First-principles data

Task: estimate the rev-vdW-DF2 result for the Al(CH3CH(CH2)CH3)F fragment adsorbed on the aluminum-terminated (110) surface of Al3Ta.
Answer: d_min(Al–Ta), adsorbate Al to surface Ta 2.69 Å, nearest-neighbor distance from adsorbate Al to surface Al 2.78 Å, d_min(F–Al), adsorbate F to surface Al 1.90 Å, length of the Al–C bond in the adsorbed state 1.98 Å, intramolecular C–C bond length of the adsorbed species 1.53 Å and length of the Al–F bond in the adsorbed state 1.86 Å